First-principles data

| formula | symmetry | system | method | remark | result | experiment |
|---|---|---|---|---|---|---|
| MgNSe₃ | - | neutral Se antisite on the Mg site (SeMg) in a sheet, 30 atoms per supercell | LDA | - | calculated largest eigenvalue gap in the neighborhood of the Fermi level 0.220 eV; calculated E_gap (HOMO-LUMO) 0.000 eV | - |
| chalcopyrite CuInS2 | I-42d | (110) surface, 5.8 Å film | PET-OMat-S (machine-learned potential) | - | surface energy 0.40 J m-2 | - |
| Si₄GeC₃ | P-43m | - | PBEsol | doubtful | electronic density of states near the Fermi level (within about 0.4 eV) 0.119 states/eV per atom | - |
| AlGa3N4 | P3m1 | neutral Al vacancy, 32-atom cell | PBEsol | doubtful: the moment doesn't fit the electron count, so bands are partly filled on this k-mesh | net magnetic moment of the simulation cell (spin only) 2.832 μ_B; largest local magnetic moment (spin contribution) 0.483 μ_B | - |
| BeSe | P63mc | neutral Be interstitial, under -3% of biaxial strain in the (0001) plane, 36-atom cell | r²SCAN | - | calculated largest eigenvalue gap in the neighborhood of the Fermi level 1.936 eV; calculated E_gap (HOMO-LUMO) 1.936 eV | undoped BeSe (F-43m): band gap 4.2 eV |
| Ag₄RbCsI₆ | Amm2 | Te replacing I (TeI) (site 4 of 4), 8.33% Te doping | PBEsol | - | net magnetic moment of the simulation cell (spin only) 0.999 μ_B; largest local magnetic moment (spin contribution) 0.343 μ_B | - |
| cubic GaN (110) surface | - | 7.9-Å-thick slab | PBEsol | - | surface energy 1.95 J m-2 | - |
| PbZrHf₂Ba₄O₁₂ | I4/mmm | - | r²SCAN | - | electron band mass 0.56 mₑ | - |
| CuSnO₂ | P4mm | two-dimensional structure, 3L | LDA | doubtful | electronic density of states near the Fermi level (within about 0.2 eV) 0.356 states/eV per atom | - |
| beta-AlNi (110) surface | - | 8.2-Å-thick slab | PBEsol | doubtful: it includes the strain energy of another functional's geometry | surface energy 1.84 J m-2 | - |
| V2AlC MAX phase | P63/mmc | neutral Al-on-V antisite, 32-atom cell | LDA | - | electronic density of states near the Fermi level (within about 0.4 eV) 0.525 states/eV per atom | - |
| TiHfO₄ | P2₁ | - | PBEsol | - | lattice parameter a 4.950 angstrom; b-axis length 5.045 angstrom; cell length c 5.114 angstrom; D_calc 7.656 g/cm^3; average distance from each atom to its closest neighbor 1.990 angstrom; angle β between the conventional lattice vectors a and c 99.54 ° | TiHfO4 (Pbcn): density 7.21 g/cm³ |